Computed values

| compound | space group | system | theory | strain energy at 18% tensile strain [meV/atom] | strain energy at 21% tensile strain [meV/atom] | strain energy at 24% tensile strain [meV/atom] | strain energy at 27% tensile strain [meV/atom] | strain energy at 30% tensile strain [meV/atom] | strain energy at 33% tensile strain [meV/atom] |
|---|---|---|---|---|---|---|---|---|---|
| GaAs | F-43m | in uniaxial strain normal to (100), lateral lattice held | r2SCAN | 225.6 | 296.7 | 373.6 | 455.1 | 539.4 | 625.2 |